DFT results

Formula & Symmetry & Case & Theory & Remark & Magnetic moment per atom [μ_B/atom] \\
\hline
Al1 O3 Ti1 & Pnma, orthorhombic & ε_[010] = -3%, uniaxial & DFT-r2SCAN & - & 0.2 \\
Ni1 O3 Sc1 & R3c, rhombohedral & - & DFT-PBEsol & - & 0.2 \\
Cu5 Ni1 Pt4 & P4/mmm, tetragonal & biaxially strained by -1% in the (001) plane & DFT (LDA) & - & 0.0 \\
Mn1 O8 Re2 & P3̄m1, trigonal & - & DFT-PBEsol & not the ground state & 0.5 \\
Fe4 Ni1 Pt1 & P6/mmm, hexagonal & - & r2SCAN+rVV10 & - & 2.0 \\
Co1 Ta1 & P4/nmm, tetragonal & at the lattice parameters of TaRh & DFT-r2SCAN & - & 0.7 \\
Ag2 Co1 O2 Se2 Sr2 & I4/mmm, tetragonal & - & DFT-PBEsol & - & 0.3 \\
Fe2 O7 V2 & C2/c, monoclinic & - & HSE12s & - & 0.7 \\
MnNi7 & Fm-3m & at 4 GPa & DFT-r2SCAN & - & 1.0 \\
MoAu3Te4 & P-43m & on the lattice of MoCu3Te4 & DFT-PBEsol & - & 0.1 \\
Al4 Ce1 Ir1 Sn2 & P4/mmm, tetragonal & - & DFT-r2SCAN & - & 0.1 \\
Al7 Co5 & Amm2, orthorhombic & [100], [010] shear strain component = +1.5% & DFT-PBEsol & - & 0.1 \\
Ni7 Si1 & Fm3̄m, cubic & ε_[111] = -1.2%, uniaxial & DFT-PBEsol & - & 0.3 \\
Ba1 Bi1 Fe1 La1 O6 & Cm, monoclinic & - & HSE12s & - & 0.4 \\
Cr1 Fe3 Te4 & P4̄3m, cubic & biaxially strained by -3% in the (001) plane & v2-sregTM & doubtful: the cells may be in different spin or electronic states, so their differences needn't come from the stated change & 1.0 \\
Cr1 Ge6 Nb1 Ta4 & P2/m, monoclinic & - & HISS & - & 0.2 \\
ordered MoIn₀.₅Ga₀.₅O₄ & Imm2, orthorhombic & at 5 gigapascals & WC & - & 0.2 \\
Ga1 V3 & P6₃/mmc, hexagonal & at the lattice parameters of V₃Sn & DFT-HSE06 & - & 0.7 \\
Ca2 Cl1 Fe1 O3 & P4/nmm, tetragonal & biaxially strained by -1% in the (001) plane & DFT-PBEsol & - & 0.6 \\
Ruddlesden–Popper Sr₃V₂O₇ & - & - & DFT-HSE06 & - & 0.2 \\
B4 Mn2 Nb1 & Immm, orthorhombic & - & MS-B86bl & - & 0.6 \\
VNb2CN2 & P-3m1 & on the lattice of TaNb2CN2 & LDA (VWN) & - & 0.0 \\
Au4 Ga1 Mn1 & Cmmm, orthorhombic & - & HSE12 & - & 0.7 \\
D023 MnPd3 & I4/mmm & -1% biaxial strain in the (100) plane & DFT-r2SCAN & - & 1.3 \\